DFT results

When a Pd dopant on a Ti site (Pd_Ti) in TiS₂ (I4₁/amd, tetragonal) (substituted fraction x = 1/8) is calculated with vdW-DF2, the substitution energy E_sub is 3.95 eV.